First-principles data

Within ωB97M-V//ωB97X-D3(BJ), the gas-phase dissociation P(tBu)Cl2 → P(tBu)Cl + Cl (remark: not checked against measurements) is found to have a bond cleavage energy at 0 K of 3.56 eV.

The reaction AlH3(NMe3) → AlH2(NMe3)* + H* (AlH3(NMe3) = trihydrido(trimethylamine)aluminium) on Ru(0001) (clean surface) (1.01 nm² cell, gas at 10 Pa) was studied in transition-state theory on r²SCAN+rVV10 (remark: this method missed its lab check on sticking probabilities; assumes that the H is carried off), where its log10(net TOF / s⁻¹) at 150 °C, without competing reactions equals 4.4, its log10(net TOF / s⁻¹) at 250 °C, without competing reactions equals 4.4, its log10(net TOF / s⁻¹) at 350 °C, without competing reactions equals 4.3 and its log10(net TOF / s⁻¹) at 450 °C, without competing reactions equals 4.3.

Within rev-vdW-DF2, MoN(CO)3 adsorbed on Mo/N-terminated β-Mo2N(001) is found to have a minimum bond length from adsorbed-species molybdenum to surface nitrogen of 2.30 Å, a minimum Mo-Mo bond length between adsorbate and surface of 2.71 Å, a minimum bond length from adsorbed-species carbon to surface molybdenum of 2.15 Å, a minimum bond length from adsorbed-species oxygen to surface molybdenum of 2.19 Å, a minimum bond length from adsorbed-species nitrogen to surface molybdenum of 1.81 Å and a maximum Mo-C bond length within the adsorbate of 2.12 Å.

Within RPBE on r²SCAN+rVV10 geometries, Sn adatom on a free-standing 1H-WS2 monolayer containing a single top-layer S vacancy (remark: not checked against measurements; assumes that the spin changes freely) is found to have an activation energy for passing through the sheet from above, starting from the landing site of 8.12 eV and a bottom-to-top penetration barrier (Eb) from the as-landed adsorbed state of 6.45 eV.

The etch step F2(g) → 2 F (together on 1 Hf) (F2 breaking its F-F bond) on bare amorphous HfO2 (1.19 nm² cell) was studied in rev-vdW-DF2//r²SCAN+rVV10 (remark: not checked against measurements; one patch of a glass that a learned potential made), where its energy change from the separated reactants to the product equals -3.62 eV.

Within optB88-vdW//rev-vdW-DF2, MoO2(acac)2 adsorbed on Mo(321) (acac: acetylacetonate) (remark: the same calculation in rev-vdW-DF2 missed its lab check; some starts fell apart, so it may be short-lived) is found to have a ΔE_ads (negative for stable adsorption) of -6.54 eV and an E_form using solid Mo and CH4, H2O and H2 gases as references of 3.09 eV.

polar orthorhombic (Pca21) ZrO2 with Ca on 3.12% of the cation sites and Mo on 3.12% of the cation sites (stress-free, one quasi-random Zr30CaMoO64 cell, uniform polarization reversal with the polar and spacer layers swapping roles) was studied in HSE06 on r²SCAN+rVV10 geometries (remark: not checked against measurements), where its ferroelectric switching barrier equals 26.2 meV per formula unit.

An In atom (bonded to 6 O; 2.82 Å from the defect) at interstitial H (charge -1; as a hydroxyl; nearest metals Zn at 2.4 Å, Zn at 2.5 Å, Ga at 2.5 Å, Ga at 2.5 Å and In at 2.8 Å) in InGaZnO4 in the amorphous state was studied in r2SCAN meta-GGA (remark: not checked against measurements; a learned potential made the glass; metals trap two of the electrons, and in HSE06 such forms are almost never as stable as charge +1; without the cell's charged background, about 0.2 eV higher per unit of positive charge; with the core hole its sign may differ), where its initial-state ΔBE(In 1s) vs. the In mean in the defect-free film equals -0.09 eV and its initial-state In 1s core-level binding energy shift relative to the same atom in the defect-free structure equals -0.07 eV.

Within RPBE, the Ti-terminated rock-salt TiN(111) / CsCl-type RuAl(110) junction (listed from the bottom up, matched at 10:6 surface cells, strained by up to 1.2%, each crystal's close-packed rows turned from the last one's by 19°) (remark: the same calculation in r2SCAN missed its lab check; an idealized interface) is found to have a work of adhesion (WoA) at the bottom TiN/top RuAl interface of 4.08 J/m^2.

Within HSE06 hybrid DFT, an adatom of S on free-standing monolayer h-BN (remark: such sites, shapes and spins missed their lab check) is found to have a total magnetic moment (spin only) in charge state -1 of 1 μ_B, a S–B bond length to the nearest neighbor (q = -1) of 2.02 Å and a net Bader charge of S in the -1 charge state of -0.70 e.

Within PBE0-D3(BJ), the gas-phase reaction Ca(OEt)2 → CaH(OEt) + MeCHO (remark: not checked against measurements; the saddle lies below the separated products) is found to have a one-step enthalpic barrier at 298 K of 152.3 kJ mol⁻¹ and a molar entropy of activation for one step at 298 K and 1 bar of 4 J/(mol K).

An O atom (bonded to 2 Ga and 1 Zn; 3.34 Å from the defect) at an O vacancy (charge 0; the missing O was bonded to 2 Ga and 1 Zn; nearest metals Ga at 1.5 Å, Ga at 1.7 Å, Zn at 2.2 Å, Ga at 3.2 Å and Ga at 3.3 Å) in amorphous Ga-Zn-O with Ga:Zn = 2:1 was studied in HSE06 on r²SCAN geometries (remark: such values missed their lab check; a learned potential made the glass; the sign means little, as η is near 1), where its nuclear quadrupole coupling constant C_Q of ¹⁷O equals 3.59 MHz.

Within r²SCAN+rVV10, CF3 adsorbed on Si(100)-(2×1), with one H on each dimer atom (coverage 0.85 per nm², intact) (remark: not checked against measurements; at best metastable, as a reacted form is lower in r2SCAN+rVV10; a bond of the surface opens) is found to have a binding energy to the surface (negative if bound) of -0.84 eV.

the reactant complex (RC) for MoOCl4 + Si(OH)(OSiH3)3 → MoO(OSi(OSiH3)3)Cl3 + HCl in the gas phase (singlet; second reactant: a molecular model of a lone silanol; surface modeled: silica) was studied in ωB97X-D3(BJ), where its r(H–Cl) for the bond made in the reaction equals 2.63 Å and its MBO(H–Cl) for the bond formed during the reaction equals 0.00.

He migration by the interstitial mechanism in MnP-type NiSi (Pnma) (path: the lowest for long-range travel along one line) was studied in RPBE (remark: not checked against measurements), where its activation energy for migration equals 0.86 eV, its pressure derivative of the migration barrier, dE_m/dP equals 4.6 Å^3, its strain derivative of the migration barrier for biaxial strain in the (001) plane (tensile positive) equals -19 meV/% and its change in migration barrier per unit tensile strain, uniaxial stress along [100] equals -22 meV/%.

Within r2SCAN meta-GGA, H_i in a-In-Ga-Zn-O (In:Ga:Zn = 1:1:4) (156-atom sample no. 3) (remark: a learned potential made the glass; not checked against measurements; the RPA puts such levels lower in energy) is found to have a (+1/-1) transition level below the conduction band minimum (most stable site for each charge state, hydride only for charge -1) of -0.99 eV.